First-principles data

TiHfSr2O6 (#7) by DFT-HSE06 -> volume per atom 12.8 Å³/atom
Cu2Al2Si5Se6S4 (C2) by r²SCAN+rVV10 -> volume per atom 23.2 Å³/atom
W2Se3S4 (#1), no spin by r²SCAN+rVV10 -> volume per atom 22.7 Å³/atom
Th5LaK2O11N (#6) by DFT-HSE06 -> volume per atom 16.3 Å³/atom
PtWSi4 (#64) by DFT-r2SCAN -> volume per atom 14.9 Å³/atom
SnHgCu2Te4 (#33) by r²SCAN+rVV10 -> volume per atom 29.9 Å³/atom
ZnSiN2 (#112) by DFT-HSE06 -> volume per atom 10.2 Å³/atom
Al2IrMg (#225) by r²SCAN+rVV10 -> volume per atom 14.6 Å³/atom
K2GaIO6 (Fm-3m) by DFT-r2SCAN -> volume per atom 11.7 Å³/atom
Ga3Nb3Ti2 (#193) by DFT-r2SCAN -> volume per atom 16.5 Å³/atom
Ho14Si3As13 (#164) by DFT-r2SCAN -> volume per atom 23.4 Å³/atom
SrAl2ThO6 (P4/nbm) by DFT-r2SCAN -> volume per atom 10.8 Å³/atom